formula	symmetry	system	experimental value	method	remark	result
Sr	Im-3m	-	Sr (Fm-3m): Young's modulus 15.7 GPa, Poisson's ratio 0.284; Sr (α (A1), Fm-3m): shear modulus 6.03 GPa (298 K)	LDA	-	density of states within about 0.2 eV of the Fermi level 1.000 states/eV per atom; mean Fermi velocity 3.278 10⁵ m/s; shear modulus (Hill average) 8.04 GPa; Young's modulus (Hill average) 20.27 GPa; energy relative to the fcc structure -5.75 meV/atom; Poisson's ratio (Hill average) 0.261
Y$_4$AgGa	P4/mmm, No. 123	-	-	rSCAN	-	density of states within about 0.2 eV of the Fermi level 1.200 states/eV per atom
Ti4NiCu	P4/mmm	-	-	OFR2	-	density of states within about 0.2 eV of the Fermi level 0.666 states/eV per atom
Sc3AlSi2	Immm	-	-	LDA	-	density of states within about 0.2 eV of the Fermi level 0.575 states/eV per atom; shear modulus (Hill average) 67.80 GPa; Young's modulus (Hill average) 166.5 GPa; Poisson's ratio (Hill average) 0.228; longitudinal speed of sound in a polycrystal 7.531 km/s; transverse speed of sound in a polycrystal 4.470 km/s
Nb4CN3	P-3m1	-	-	HSE06	-	density of states within about 0.2 eV of the Fermi level 0.202 states/eV per atom
Sc$_4$Co	I4/m, No. 87	+0.5% (100) biaxial strain	-	r2SCAN	-	density of states within about 0.2 eV of the Fermi level 1.101 states/eV per atom; energy relative to the unstrained cell 0.237 meV/atom; mean in-plane stress, positive in tension 0.343 GPa
Sn$_2$Se$_3$	P$\bar{3}$m1, No. 164	-	-	HSE06	-	density of states within about 0.2 eV of the Fermi level 0.352 states/eV per atom
MgAu$_3$	I4/mmm, No. 139	-	-	r2SCAN+SOC	-	density of states within about 0.2 eV of the Fermi level 0.293 states/eV per atom; mean Fermi velocity 11.30 10⁵ m/s
KAlO3	P4mm	-	-	r2SCAN	-	density of states within about 0.2 eV of the Fermi level 1.379 states/eV per atom; Drude plasma energy (mean over directions) 2.651 eV; Drude plasma energy (in the basal plane) 3.238 eV; Drude plasma energy (along c) 0.327 eV; resistivity times mean free path, ρλ (mean over directions) 12.84 10⁻¹⁶ Ω m²; resistivity times mean free path, ρλ (in the basal plane) 8.763 10⁻¹⁶ Ω m²
MoRu$_2$Co	P4/mmm, No. 123	-	-	PBEsol+SOC	-	density of states within about 0.2 eV of the Fermi level 0.903 states/eV per atom
ordered W$_{0.5}$Mo$_{0.5}$	Fd$\bar{3}$m, No. 227	-	-	HSE06	doubtful	density of states within about 0.2 eV of the Fermi level 0.427 states/eV per atom; mean Fermi velocity 5.047 10⁵ m/s
MgZr$_2$Au	P4mm, No. 99	-	-	PBEsol	-	density of states within about 0.2 eV of the Fermi level 0.630 states/eV per atom; mean Fermi velocity 3.814 10⁵ m/s; shear modulus (Hill average) 37.62 GPa; Young's modulus (Hill average) 98.16 GPa; elastic constant C11 127.2 GPa; elastic constant C12 40.72 GPa
RhPdAs	F-43m	on the lattice of RhNiAs	-	HSE06	-	density of states within about 0.2 eV of the Fermi level 0.334 states/eV per atom; mean Fermi velocity 6.492 10⁵ m/s
Ta2Si	P-3m1	-3% biaxial strain in the (10-10) plane	-	HISS	-	density of states within about 0.2 eV of the Fermi level 0.231 states/eV per atom; mean Fermi velocity 6.207 10⁵ m/s; energy relative to the unstrained cell 16.16 meV/atom; mean in-plane stress, positive in tension -6.303 GPa
2H-NbS$_2$	P6$_3$/mmc, No. 194	+2% strain applied along the [11$\bar{2}$0] axis	-	r2SCAN+D3(BJ)	-	density of states within about 0.2 eV of the Fermi level 0.906 states/eV per atom; energy relative to the unstrained cell 3.837 meV/atom; uniaxial stress, positive in tension 3.043 GPa
RuAl4	P-6m2	on the lattice of AgAl4	-	HSEsol	-	density of states within about 0.2 eV of the Fermi level 0.381 states/eV per atom